DFT results

Q: What does DFT-LDA give for TiMo2TaSi4 (space group Pmm2) (+1.2% biaxial strain in the (100) plane) (remark: doubtful)?
A: The density of states within about 0.2 eV of the Fermi energy is 0.466 states/eV per atom.

Q: What does GGA-PBEsol give for Pb3BeSSe3 (space group No. 8)?
A: The formation energy per atom is -0.48 eV atom⁻¹.